Calculated properties

Compound; Symmetry; System; Functional; E_surf [J/m^2]
Ir₃Tl₅O₁₄(022̄1) slab; R3̄m; -; r²SCAN; 1.18
Ba6WO6F6; R-3; (3-1-21) surface; r2SCAN+rVV10; 0.54